Computed values

## zirconium titanium nitride ZrTi$_2$N$_4$ (Cmcm, #63), $\mathrm{Ta_{Ti}}$, 1 of 12 replaced
SCAN+rVV10 results
remark: doubtful: it includes the strain energy of another functional's geometry
energy of substitution: 0.2 eV

## wurtzite MgTe (P63mc), Hg substituting for Mg, 1 in 18
r2SCAN results
energy of substitution: 1.8 eV

## D024 TiPd$_3$, $\mathrm{Hf_{Ti}}$ (site 1 of 2), 1 of 12 replaced
PBEsol results
energy of substitution: -0.7 eV

## W$_3$Pd$_{13}$ intermetallic (Amm2, #38), $\mathrm{Hf_{W}}$ (next to 11 Pd and 1 W), 1 of 6 replaced
MACE-MPA-0 (machine-learned potential) results
energy of substitution: -2.9 eV

## ZrAu$_2$ intermetallic (I4/mmm, #139), $\mathrm{Cu_{Au}}$, 1 of 18 replaced
r2SCAN results
energy of substitution: 0.8 eV

## indium gallium arsenide In$_5$Ga$_2$As$_7$ (Cm, #8), $\mathrm{Cd_{In}}$ (site 4 of 5), 1 of 15 replaced
PET-OMat-S (machine-learned potential) results
energy of substitution: 0.6 eV

## Ge$_2$Bi$_2$Te$_5$ (R3m, #160), $\mathrm{Sb_{Bi}}$ (site 2 of 2), 1 of 8 replaced
rVV10 results
energy of substitution: 0.2 eV

## BaAg$_2$Sn$_2$ intermetallic (I4/mmm, #139), $\mathrm{La_{Ba}}$, 1 of 5 replaced
r2SCAN results
energy of substitution: -0.1 eV

## RbGaPH (P3m1), Ba substituting for Rb, 1 in 9
r2SCAN results
energy of substitution: 0.1 eV

## MgO2 (Pa-3), Zr substituting for Mg, 1 in 8
HSE06 results
remark: doubtful: it includes the strain energy of another functional's geometry
energy of substitution: -2.3 eV

## V$_4$CP$_2$N (P$\bar{3}$m1, #164), $\mathrm{S_{N}}$, 1 of 4 replaced
LDA results
remark: doubtful: it includes the strain energy of another functional's geometry
energy of substitution: 2.1 eV

## MnPd$_9$Au$_2$ intermetallic (P4/mmm, #123), $\mathrm{Ag_{Au}}$, 1 of 4 replaced
SevenNet-l3i5 (machine-learned potential) results
energy of substitution: 0.1 eV

## PtCu$_3$ intermetallic (Pm$\bar{3}$m, #221), $\mathrm{Cr_{Pt}}$, 1 of 8 replaced
SCAN+rVV10 results
remark: doubtful: it includes the strain energy of another functional's geometry
energy of substitution: 1.3 eV

## YScPt$_2$ intermetallic (Fm$\bar{3}$m, #225), $\mathrm{Nb_{Sc}}$, 1 of 8 replaced
HSE06 results
remark: doubtful: it includes the strain energy of another functional's geometry
energy of substitution: 2.4 eV

## vanadium nickel gallium carbide V$_4$NiGaC$_2$ (P$\bar{6}$m2, #187), $\mathrm{Al_{Ga}}$, 1 of 4 replaced
r2SCAN results
energy of substitution: 0.0 eV

## Ti$_3$InAl$_2$ intermetallic (P4/mmm, #123), $\mathrm{Nb_{Ti}}$ (next to 8 Al and 4 Ti), 1 of 12 replaced
TM results
remark: doubtful: it includes the strain energy of another functional's geometry
energy of substitution: 0.1 eV

## cadmium zinc sulfide CdZnS$_2$ (I$\bar{4}$m2, #119), $\mathrm{In_{Zn}}$, 1 of 8 replaced
PBEsol results
energy of substitution: 1.2 eV

## In3Sn4 (I4/mmm), Ga substituting for In (next to 8 In and 4 Sn), 1 in 15
r2SCAN results
remark: doubtful: it includes the strain energy of another functional's geometry
energy of substitution: 0.2 eV

## LiSr3IrO6 (R-3c), Na substituting for Sr, 1 in 12
r2SCAN results
energy of substitution: 3.2 eV

## indium selenide In$_3$Se$_4$ (R$\bar{3}$m, #166), $\mathrm{S_{Se}}$ (3-fold site), 1 of 16 replaced
LDA results
remark: doubtful: it includes the strain energy of another functional's geometry
energy of substitution: -0.3 eV

## iridium germanide IrGe$_4$ (P3$_1$21, #152), $\mathrm{Fe_{Ir}}$, 1 of 6 replaced
r2SCAN results
energy of substitution: 1.7 eV

## RuAl$_2$ intermetallic (Fddd, #70), $\mathrm{Pt_{Al}}$, 1 of 16 replaced
SevenNet-0 (machine-learned potential) results
energy of substitution: -0.5 eV

## 1T-HfTe$_2$, $\mathrm{Zn_{Hf}}$, 1 of 9 replaced
vdW-DF3-opt1 results
remark: doubtful: it includes the strain energy of another functional's geometry
energy of substitution: 2.9 eV

## silver mercury aluminum telluride AgHg$_2$AlTe$_4$ (I$\bar{4}$2m, #121), $\mathrm{Pt_{Ag}}$, 1 of 4 replaced
PBEsol results
remark: doubtful
energy of substitution: 0.9 eV